Calculated properties

Crystal & Symmetry & Case & Theory & Remark & Result \\
\hline
C49-titanium disilicide(001) surface & - & 8.9 Å thin film & GGA-PBEsol & doubtful & density of states N(E) averaged over approximately EF ± 0.2 eV 0.354 states/eV per atom \\
W3Re & Pm-3n & - & SevenNet-0 (machine-learned potential) & - & atomic volume 16 Å³ per atom \\
filled skutterudite LaFe4Sb12 & - & - & GGA-PBE & - & maximum local spin moment 0.444 Bohr magnetons \\
AgCuGa2Se4 & I-4 & neutral Cu vacancy (VCu), 32 atoms per supercell, pure elements as reference & BLYP & doubtful: it includes the strain energy of another functional's geometry & defect formation energy -0.2 eV \\
NaLiCu2Hf4Se10 & Amm2 & - & GGA-PBE & doubtful: the cell and its end members may not have kept one structure & mixing energy relative to NaCuHf2Se5 and LiCuHf2Se5 in the Cmcm structure 0.494 meV atom⁻¹ \\
InCu3O2(0001) surface & R-3m & 16.2 Å thin film & PBEsol+D3(BJ) & - & density of states N(E) averaged over approximately EF ± 0.2 eV 0.051 states/eV per atom \\
NaSbSeTe & R3m & - & MACE-MPA-0 (machine-learned potential) & without LO-TO splitting & top zone-centre optical mode 177 cm^-1 \\
spinel nickel germanate & - & - & r2SCAN meta-GGA & doubtful & magnetic moment per atom 0.6 Bohr magnetons per atom \\